First-principles data

c-silicon, Zr<sub>Si</sub>
functional: DD-RSH-CAM
distance from the Zr atom to its nearest neighbour, Si (charge +2): 2.60 Å
displacement of the Zr atom from the lattice site (charge +2): 0.96 Å
distance from the Zr atom to its nearest neighbour, Si (charge +1): 2.57 Å
displacement of the Zr atom from the lattice site (charge +1): 0.90 Å
distance from the Zr atom to its nearest neighbour, Si (charge 0): 2.52 Å
displacement of the Zr atom from the lattice site (charge 0): 0.96 Å